When the gas-phase reaction SiBr2I2 → SiBrI2 + Br is calculated with a collision-limit estimate on r2SCAN-D4//PBE0-D3(BJ) with Lindemann falloff (remark: not checked against measurements), the common logarithm of an upper bound to k in s⁻¹ at 300 °C, N2 bath gas at 100 Pa is -14.5.
When the recoil ejection of F from the surface of clean Si(100)-p(2×2) buckled-dimer surface after addition of 10.2 F atoms per nm² (kick along the outward normal to the F atom, which has 1 F-Si bond to the surface and is outermost, 1.18 nm² cell at 0 K, one trajectory after a recoil of 6.874 eV) is calculated with r2SCAN molecular dynamics, the outward z-displacement of F at time 6.77 fs is 0.53 angstrom, the outward z-displacement of F at time 15.04 fs is 1.06 angstrom, the outward z-displacement of F at time 25.81 fs is 1.59 angstrom, the outward z-displacement of F at time 37.34 fs is 2.02 angstrom and the outward z-displacement of F at time 54.46 fs is 2.54 angstrom.
We ran r2SCAN+rVV10 on Gd-doped wurtzite GaN with Gd on 16.7% of cation sites ((0001) film at -1% biaxial strain, one quasi-random Ga40Gd8N48 cell, lowest unconstrained path found for polarization reversal in 48 formula units) (remark: not checked against measurements) and found that its energy barrier for polarization reversal is 97.4 meV per formula unit.
When CH3I adsorbed on Mo(110) is calculated with detailed balance with unit sticking on rev-vdW-DF2 (remark: this method missed its lab check on binding energies), the base-10 logarithm of the desorption rate constant in s⁻¹ at 200 °C is 2.0, the base-10 logarithm of the desorption rate constant in s⁻¹ at 300 °C is 4.2 and the base-10 logarithm of the desorption rate constant in s⁻¹ at 400 °C is 5.7.